Interstitial O (O$_{\mathrm{i}}$) in ordered Hf$_{0.75}$Zr$_{0.25}$O$_{2}$ (P$\bar{1}$, no. 2) was studied in HSE06, where its (+1/+2) double donor level above the valence band equals 0.82 eV, its (+1/+2) double donor level below the conduction band equals 4.69 eV, its (0/+1) donor level above the valence band equals 0.85 eV, its (0/+1) donor level below the conduction band equals 4.66 eV, its (-2/0) transition level above the valence band equals 2.43 eV and its (-2/0) transition level below the conduction band equals 3.08 eV.